Q: What does LDA give for the EuTl<sub>3</sub>(111) surface (Pm-3m) (8.2 Å film)?
A: The spin polarisation near the Fermi level is 34.70 % and the largest spin moment on one atom is 6.796 μB.

Q: What does r²SCAN give for a neutral V<sub>Y</sub> center in Y<sub>4</sub>FeGa<sub>12</sub> (Im-3m) (34-atom cell)?
A: The spin polarisation near the Fermi level is -12.96 % and the largest spin moment on one atom is 2.396 μB.

Task: estimate the r2SCAN+rVV10 result for Sc2CoGa (Fm-3m) (remark: not the ground state).
Answer: spin polarisation near the Fermi level 4.79 % and largest spin moment on one atom 1.693 μB

Task: estimate the r2SCAN+D3(BJ) result for a neutral Pd<sub>Au</sub> center (site 2 of 5) in VPd<sub>3</sub>Au<sub>12</sub> (P4/mmm) (32-atom cell).
Answer: spin polarisation near the Fermi level 21.54 %, net spin moment of the cell 5.663 μB and largest spin moment on one atom 2.607 μB

Task: estimate the PBEsol result for Co substituting for Pd (site 3 of 4) in Pt4Pd7Ni (P-3m1) (3.57% Co).
Answer: spin polarisation near the Fermi level -13.01 %

Q: What does PBEsol give for the (110) surface of CrRu5Al4 (P4/mmm) (4.2 Å film) (remark: doubtful)?
A: The spin polarisation near the Fermi level is -13.63 %.

Task: estimate the r²SCAN result for the Ni<sub>3</sub>Cu(100) surface (Imm2) (3.7 Å film) (remark: doubtful).
Answer: spin polarisation near the Fermi level -61.36 %

Task: estimate the HSEsol result for the (100) surface of EuRh2Ge2 (I4/mmm) (4.1 Å film).
Answer: spin polarisation near the Fermi level 3.65 % and largest spin moment on one atom 6.948 μB

Q: What does PBEsol give for a (11-20) thin film of La<sub>2</sub>PtPd (about 8 Å thick ({110} on the underlying cubic axes), with Gd for the outermost La)?
A: The spin polarisation near the Fermi level is -55.34 % and the largest spin moment on one atom is 6.953 μB.

Q: What does r²SCAN give for MnCo<sub>2</sub>Ga<sub>4</sub> (P4/mmm) (remark: doubtful: the run may have ended in a false, metastable or unconverged electronic or spin state)?
A: The spin polarisation near the Fermi level is 1.50 %.

Task: estimate the PBEsol result for the Rh<sub>8</sub>Co(001) surface (I4/mmm) (5.6 Å film) (remark: not the ground state).
Answer: spin polarisation near the Fermi level 7.15 % and largest spin moment on one atom 1.655 μB

Q: What does r²SCAN give for the (101) surface of Fe8Si (I4/mmm) (6.2 Å film)?
A: The spin polarisation near the Fermi level is -41.28 % and the largest spin moment on one atom is 3.050 μB.

Task: estimate the r²SCAN result for Ti2Ta2Co (I4/mmm).
Answer: spin polarisation near the Fermi level 8.52 % and largest spin moment on one atom 1.288 μB

Task: estimate the PBEsol result for a Fe<sub>Mn</sub> center in ScHfMn<sub>4</sub> (F-43m) (1 in 16) (remark: doubtful: the average over energy may be far from the value at the Fermi level itself, and can even change the other way).
Answer: spin polarisation near the Fermi level 23.22 %

Q: What does PBEsol give for the RhCo<sub>3</sub>(0001) surface (P6<sub>3</sub>/mmc) (4.1 Å film) (remark: doubtful)?
A: The spin polarisation near the Fermi level is -45.18 %.

Task: estimate the r²SCAN result for the CoCu<sub>2</sub>Al<sub>2</sub>(110) surface (I4mm) (6.3 Å film) (remark: doubtful).
Answer: spin polarisation near the Fermi level -11.91 %

Q: What does r²SCAN give for a neutral Vac<sub>F</sub> center in VF<sub>3</sub> (vanadium(III) fluoride) (Pm-3m) (32-atom cell)?
A: The spin polarisation near the Fermi level is 100 %, the net spin moment of the cell is 17 μB and the largest spin moment on one atom is 1.789 μB.

Q: What does HSE06 give for the MnAu<sub>3</sub>(100) surface (I4/mmm) (6.0 Å film) (remark: doubtful)?
A: The spin polarisation near the Fermi level is -5.48 %.

Task: estimate the v2-sregTM result for Lu substituting for Nb in C15 NbCo2 (Fd-3m) (1 in 8).
Answer: spin polarisation near the Fermi level -6.88 % and largest spin moment on one atom 1.287 μB

Task: estimate the r2SCAN+rVV10 result for a Fe<sub>Pt</sub> center in PtAu<sub>2</sub> (I4/mmm) (1 in 9).
Answer: spin polarisation near the Fermi level -16.51 % and largest spin moment on one atom 3.573 μB

Q: What does LDA give for VSnS4 (P2/c) (remark: doubtful: differences from other cells or methods may come from unequal k-meshes, smearings or other settings)?
A: The spin polarisation near the Fermi level is 47.42 %.

Task: estimate the r²SCAN result for a neutral H interstitial in Fr2CuF6 (Fm-3m) (36-atom cell) (remark: doubtful).
Answer: spin polarisation near the Fermi level 99.04 % and net spin moment of the cell 5 μB

Q: What does PBEsol give for the (100) surface of TbTiSi (P4/nmm) (4.0 Å film)?
A: The spin polarisation near the Fermi level is -65.01 % and the largest spin moment on one atom is 5.845 μB.

Task: estimate the r²SCAN result for a sheet of KOsOCl4 (C2/m) (2 layers) (remark: doubtful).
Answer: spin polarisation near the Fermi level -58.02 % and largest spin moment on one atom 0.214 μB

Task: estimate the HSE06 result for V substituting for Sn in NbSnS2Se2 (P-3m1) (1 in 4) (remark: doubtful).
Answer: spin polarisation near the Fermi level 33.65 % and net spin moment of the cell 4.287 μB

Task: estimate the r²SCAN result for In substituting for Sn in K2TiSnO6 (P4mm) (1 in 4).
Answer: spin polarisation near the Fermi level -80.69 %

Task: estimate the optPBE-vdW result for Au substituting for Pd in PdNi7 (Fm-3m) (1 in 4) (remark: doubtful: the average over energy may be far from the value at the Fermi level itself, and can even change the other way).
Answer: spin polarisation near the Fermi level -61.22 %

Q: What does optB88-vdW give for a Fe<sub>Cr</sub> center in CrRu<sub>2</sub>Sn (R-3m) (1 in 8)?
A: The spin polarisation near the Fermi level is 1.63 %, the net spin moment of the cell is 2.281 μB and the largest spin moment on one atom is 3.153 μB.

Task: estimate the LDA result for the Rh<sub>3</sub>Ni(110) surface (Pmmm) (4.3 Å film) (remark: doubtful: the smearing may have much effect on the result).
Answer: spin polarisation near the Fermi level -0.78 % and largest spin moment on one atom 0.083 μB

Q: What does r2SCAN+D3(BJ)-ATM give for a C<sub>N</sub> center in Zr<sub>2</sub>VPdN (P4/mmm) (1 in 6)?
A: The spin polarisation near the Fermi level is -10.67 % and the largest spin moment on one atom is 1.087 μB.

Task: estimate the LDA result for the CeRh<sub>2</sub>Ge<sub>2</sub>(100) surface (I4/mmm) (4.1 Å film) (remark: doubtful).
Answer: spin polarisation near the Fermi level 55.69 % and largest spin moment on one atom 0.409 μB

Q: What does BEEF-vdW give for Ni<sub>5</sub>Au<sub>4</sub> (I4/mmm)?
A: The spin polarisation near the Fermi level is -45.88 % and the largest spin moment on one atom is 0.396 μB.